Simulation summary

Co3 Er1 Si2 (Imma, no. 74), (101) surface, alternative termination, non-spin-polarized
functional: r2SCAN
specific surface energy: 2.27 J/m²

Dy2Pd2O7 pyrochlore
functional: r2SCAN
remark: 4f moments left out
magnetization M: 0.00 μ_B/atom